With DD-PBE0, we obtain for substitutional Cl at the O site in a-InGaZnO with In:Ga:Zn = 2:1:2 (nearest neighbors of the original O atom: Zn (1.88 Å), Ga (2.07 Å), In (2.16 Å), In (2.34 Å)) (remark: a learned potential made the glass; not checked against measurements; one site in one model; includes a lasting rearrangement of the glass) a reaction energy for filling the oxygen vacancy with ½Cl<sub>2</sub> (charge state 0 → +1, Fermi level at the CBM, negative if favorable) of -1.53 eV.
Calculations on amorphous gallium zinc oxide (5:1 Ga:Zn) with one O replaced by Cl (site average) with HSE06 (relaxed in HSE06) (remark: a learned potential made the glass; not checked against measurements) yield a reaction energy for filling the oxygen vacancy with ½Cl<sub>2</sub> (charge state 0 → +1, Fermi level at the CBM, negative if favorable) of -0.35 eV.
With HISS, we obtain for amorphous InGaZnO<sub>4</sub> with one O atom replaced by N (on an O site originally bonded to Ga (1.92 Å), Zn (2.00 Å), Ga (2.11 Å), In (2.25 Å)) (remark: a learned potential made the glass; not checked against measurements, and a related check on crystals missed; one site in one model; includes a lasting rearrangement of the glass) a reaction energy for filling the oxygen vacancy with ½N<sub>2</sub> (charge state 0 → -1, Fermi level at the CBM, negative if favorable) of -1.57 eV and a reaction energy for filling the oxygen vacancy with ½N<sub>2</sub> (charge state +2 → -1, Fermi level at the CBM, negative if favorable) of -1.84 eV.
Calculations on amorphous indium zinc oxide (1:3 In:Zn) with one O replaced by Cl (where the host O atom was bonded to In at 2.08, 2.11 and 2.35 Å and to Zn at 2.15 Å) with DD-PBE0 (remark: a learned potential made the glass; not checked against measurements; one site in one model; includes a lasting rearrangement of the glass) yield a reaction energy for filling the oxygen vacancy with ½Cl<sub>2</sub> (charge state 0 → +1, Fermi level at the CBM, negative if favorable) of -0.99 eV and a reaction energy for filling the oxygen vacancy with ½Cl<sub>2</sub> (charge state +2 → +1, Fermi level at the CBM, negative if favorable) of -1.09 eV.
Calculations on Cl on O's site in amorphous Ga2O3 (at an O site originally bonded to Ga at 1.81 Å, Ga at 1.89 Å, Ga at 1.90 Å) with HISS (remark: a learned potential made the glass; not checked against measurements; one site in one model; includes a lasting rearrangement of the glass) yield a reaction energy for filling the oxygen vacancy with ½Cl<sub>2</sub> (charge state 0 → +1, Fermi level at the CBM, negative if favorable) of -0.32 eV.